DFT-r2SCAN predicts that La2LuAl3S9 (lanthanum lutetium aluminum sulfide) [Cmmm] (under 6 GPa) (remark: doubtful: the gap is so narrow that the bands may be crossed or inverted) has a calculated Eg (direct) of 0.718 eV.
DFT-PBE gives tetragonal perovskite lead titanate (uniaxially strained by +3.6% along [001], zero transverse strain) a calculated Eg (direct) of 2.853 eV.
TPSS predicts that lanthanum oxyselenide [P-3m1] (uniaxially strained by +2% along [0001], zero transverse strain) has a calculated Eg (direct) of 2.534 eV.
DFT-PBEsol predicts that MgZn3S3Te [P3m1] (+1.5% uniaxial strain along [11-20]) has a calculated Eg (direct) of 0.256 eV.
GW (G0W0@PBE) gives rock-salt silver bromide a calculated Eg (direct) of 3.691 eV. In the lab, AgBr (phase not stated) shows a smallest direct gap of 4.44 eV (4.2 K, exciton peak plus binding energy, optical absorption).
GW (G0W0@PBE) predicts that Li2S [Fm-3m] (on the lattice of Li2Se) has a calculated Eg (direct) of 5.370 eV.
DFT-PBE gives Li2TaNbO6 (lithium tantalum niobium oxide) [R3] a calculated Eg (direct) of 3.644 eV.
PBE0@PBE predicts that a 2D slab of BO2N (uniaxial strain of +1% in the sheet plane, transverse to the shortest primitive vector, no Poisson relaxation) has a calculated Eg (direct) of 3.235 eV.
SCAN gives Ba2ZrTiO6 (barium zirconium titanium oxide) [P4/mmm] a calculated Eg (direct) of 2.333 eV.
PBE+rVV10L gives TiHfSrBaO6 [Pmmm] a calculated Eg (direct) of 2.487 eV.
PBE0@PBE gives Sr2HfZrO6 (strontium hafnium zirconium oxide) [Pmm2] (under 12 GPa) a calculated Eg (direct) of 6.459 eV.
HSE06@PBE gives Ba3HfZr2O9 (barium hafnium zirconium oxide) [Cmmm] (+1% isotropic strain within the (001) plane) a calculated Eg (direct) of 5.241 eV.